First-principles data

With r2SCAN meta-GGA, we obtain for Zn2MnSr2As2O2 (space group I4/mmm) a density of 5.67 g cm⁻³, an energy relative to competing phases of 4 meV atom⁻¹, an atomization energy per atom of 3.92 eV per atom and a N(E_F) of 0.06 per eV per atom. Calculations on chalcopyrite MgSiN2 with HSE06 hybrid DFT yield a cell volume per atom of 10.5 Å³/atom. With vdW-DF-cx, we obtain for BiSbBr2 (space group C2/m) a density of 6.15 g cm⁻³ and an energy relative to competing phases of 40 meV atom⁻¹. Calculations on ScCo2Si2 (space group I4/mmm) with r2SCAN meta-GGA yield a rigidity modulus of 106 GPa and a modulus of elasticity in tension of 263 GPa. Calculations on PtNi5Ti2 (space group Cmcm) with GGA-PBE yield a formation energy from the elements of -0.57 eV per atom. Calculations on normal spinel TiMg2O4 with r2SCAN meta-GGA yield a r2SCAN-calculated ε_inf of 3.54. With r2SCAN meta-GGA, we obtain for Ga2Fe (space group P42/mmc) a magnetization M of 0.03 μB per atom. With r2SCAN+rVV10, we obtain for BaSiN2 (space group Cmce) a bulk elastic modulus of 109 GPa.